Ni₄SeTe₃ [P3̄m1], P3̄m1 chemical order, 25% hetero-pairs / optB86b-vdW (remark: doubtful: the average over energy may be far from the value at the Fermi level itself, and can even change the other way) / DOS near E_F (about ±0.4 eV): 0.687 states/eV per atom
W₃ZrSe₄Te₄ [P3m1] / rSCAN / DOS near E_F (about ±0.4 eV): 0.256 states/eV per atom
Y₃Pd₄ [R3̄], ε_[0001] = +1.5%, uniaxial / r2SCAN meta-GGA / DOS near E_F (about ±0.4 eV): 0.495 states/eV per atom / ΔE vs. the undeformed cell: 1.331 meV per atom / uniaxial normal stress (compression negative): 1.394 GPa
Ti₂CN [Cmmm], +3% [100]/[010] shear strain / r2SCAN meta-GGA / DOS near E_F (about ±0.4 eV): 0.295 states/eV per atom / ΔE vs. the undeformed cell: 6.011 meV per atom / stress in shear: 6.547 GPa
CuGaO₂ [P3m1], +0.5% isotropic strain within the (0001) plane / PBE+D3(BJ) / DOS near E_F (about ±0.4 eV): 0.388 states/eV per atom / DOS spin polarization near E_F: -18.56 % / maximum spin magnetic moment on a single atom: 0.267 μ_B
TiMo₂NbS₈ [P3m1], +2% biaxial (0001) strain at constant perpendicular cell length / vdW-DF-C09 / DOS near E_F (about ±0.4 eV): 0.301 states/eV per atom
Pt3NiGe2Si2 [Pm], +2.4% uniaxial strain along [001], other dimensions held / revPBE / DOS near E_F (about ±0.4 eV): 0.332 states/eV per atom / ΔE vs. the undeformed cell: 5.657 meV per atom / uniaxial normal stress (compression negative): 4.490 GPa
Ta₅NbN₆ [Cm], 5 GPa / r2SCAN meta-GGA / DOS near E_F (about ±0.4 eV): 0.098 states/eV per atom
Ba₂Pd₇Hg₃O₁₄ [C2/m], ε_[001] = +1.2%, uniaxial / r2SCAN+D3(BJ) / DOS near E_F (about ±0.4 eV): 0.156 states/eV per atom
Hf₂TiNbN₄ [Cmmm] / TPSS / DOS near E_F (about ±0.4 eV): 0.397 states/eV per atom
Mo₄AlC₃ [P6₃/mmc], +3% axial strain along [112̄0] at fixed cross-section / r2SCAN meta-GGA / DOS near E_F (about ±0.4 eV): 0.580 states/eV per atom / ΔE vs. the undeformed cell: 10.64 meV per atom / uniaxial normal stress (compression negative): 9.065 GPa
VSnS₃Se [P2₁/m] / PBE+D3(BJ) / DOS near E_F (about ±0.4 eV): 0.568 states/eV per atom / DOS spin polarization near E_F: 46.91 % / maximum spin magnetic moment on a single atom: 0.833 μ_B
Zr3CN2 [C2/m], +2% uniaxial strain along [100] / DFT (PBE) / DOS near E_F (about ±0.4 eV): 0.299 states/eV per atom / ΔE vs. the undeformed cell: 5.681 meV per atom / uniaxial normal stress (compression negative): 7.339 GPa
PbSi₅Ge₆ [P3m1], ε_[0001] = +2%, uniaxial / RPBE / DOS near E_F (about ±0.4 eV): 0.137 states/eV per atom / ΔE vs. the undeformed cell: 2.686 meV per atom / uniaxial normal stress (compression negative): 1.900 GPa
ZrWAlC [P3m1], P3m1 chemical order, 33% hetero-pairs / DFT (PBEsol) / DOS near E_F (about ±0.4 eV): 0.450 states/eV per atom / configurational energy (P6̄m2 ordering taken as zero): -18.55 meV per atom
Ta₆NbC₇ [Immm], +1% isotropic strain within the (010) plane / DFT (PBEsol) / DOS near E_F (about ±0.4 eV): 0.325 states/eV per atom / ΔE vs. the undeformed cell: 5.905 meV per atom / average in-plane stress (tensile positive): 8.328 GPa
Ba₂HgSnH₈ [P4mm] / revPBE / DOS near E_F (about ±0.4 eV): 0.095 states/eV per atom
ZrTiV₂Co₄Si₄ [Pm], +2% biaxial (001) strain at constant perpendicular cell length / DFT (PBE) / DOS near E_F (about ±0.4 eV): 0.860 states/eV per atom / ΔE vs. the undeformed cell: 13.16 meV per atom / average in-plane stress (tensile positive): 7.792 GPa
Pb₈C₇Ge [P3m1], 4 GPa / DFT-LDA / DOS near E_F (about ±0.4 eV): 0.196 states/eV per atom
HfCO₄ [Pmmm], 5 GPa / rSCAN (remark: doubtful) / DOS near E_F (about ±0.4 eV): 0.204 states/eV per atom
Ga-I / revPBE / DOS near E_F (about ±0.4 eV): 0.258 states/eV per atom
InB₃P₄ [Amm2] / GFN1-xTB (tight binding) / DOS near E_F (about ±0.4 eV): 0.116 states/eV per atom
geversite (PtSb₂), +3% biaxial (001) strain at constant perpendicular cell length / DFT (PBE) / DOS near E_F (about ±0.4 eV): 0.266 states/eV per atom / ΔE vs. the undeformed cell: 30.96 meV per atom / average in-plane stress (tensile positive): 6.480 GPa
SnGe₇Pb₄ [Cm] / r2SCAN meta-GGA / DOS near E_F (about ±0.4 eV): 0.186 states/eV per atom